Calculated properties

With r²SCAN+rVV10, we obtain for Y₂Pm₂S₃F₂ (R3̄m, No. 166) a density of 5.73 g/cm³ and a states at Fermi level of 0.376 per eV per atom.
Calculations on AlLiS₂ (Pna2₁, No. 33) with r2SCAN yield a density of 2.05 g/cm³, an energy above competing phases of -89 meV/atom and a cohesive energy of 4.24 eV/atom.
Calculations on ZnLi₂O₂ (R3̄m, No. 166) with r2SCAN yield a density of 3.27 g/cm³, an energy above competing phases of 155 meV/atom and a cohesive energy of 3.77 eV/atom.
Calculations on Co₃F₈ (C2/m, No. 12) with r²SCAN+U yield a density of 4.06 g/cm³ and an energy above competing phases of 26 meV/atom.
With r2SCAN, we obtain for Na2Mn4CdP4 (Pmm2) a density of 3.75 g/cm³, an energy above competing phases of 34 meV/atom and a cohesive energy of 3.25 eV/atom.
Calculations on D03 Mg₃Y with r2SCAN yield a density of 2.75 g/cm³, an energy above competing phases of -12 meV/atom, a cohesive energy of 2.41 eV/atom and a states at Fermi level of 0.45 per eV per atom.
Calculations on TcFe₂ZnO₆ (R3, No. 146) with r2SCAN yield a density of 5.92 g/cm³, an energy above competing phases of 35 meV/atom and a cohesive energy of 5.05 eV/atom.
With r²SCAN+rVV10, we obtain for Zr₂IBr₃ (Pm, No. 6) a density of 5.67 g/cm³, an energy above competing phases of 35 meV/atom and a cohesive energy of 4.34 eV/atom.
Calculations on HgAu (P3̄m1, No. 164) with r2SCAN yield a density of 15.95 g/cm³, an energy above competing phases of 128 meV/atom, a cohesive energy of 1.84 eV/atom and a states at Fermi level of 0.32 per eV per atom.
With PBE, we obtain for antiperovskite AlSc₃C a density of 3.15 g/cm³, a cohesive energy of 5.33 eV/atom and a states at Fermi level of 0.12 per eV per atom.
With r²SCAN+rVV10, we obtain for Ni₂VSb₃ (Cmcm, No. 63) a density of 8.15 g/cm³, a cohesive energy of 4.10 eV/atom and a states at Fermi level of 0.36 per eV per atom.
With r²SCAN+rVV10, we obtain for NaInTe2 (I4/mcm) a density of 5.29 g/cm³, an energy above competing phases of -20 meV/atom and a cohesive energy of 2.93 eV/atom.
With r²SCAN+rVV10, we obtain for BeBa₂P₂ (Pmmn, No. 59) a density of 4.27 g/cm³, an energy above competing phases of 46 meV/atom, a cohesive energy of 4.12 eV/atom and a states at Fermi level of 0.04 per eV per atom.
Calculations on Be₄KSbO₇ (P6₃mc, No. 186) with r2SCAN yield a density of 4.42 g/cm³, an energy above competing phases of -23 meV/atom and a cohesive energy of 5.50 eV/atom.
Calculations on BaK₄I₅ (P4/nmm, No. 129) with r2SCAN yield a density of 3.44 g/cm³, an energy above competing phases of 9 meV/atom and a cohesive energy of 2.84 eV/atom.
Calculations on jeppeite (Ti₆K₂O₁₃) (C2/m, No. 12) with r2SCAN yield a density of 3.57 g/cm³, an energy above competing phases of -21 meV/atom and a cohesive energy of 6.38 eV/atom. As measured, it has a density of 3.3 g/cm³ (single crystal, 298 K).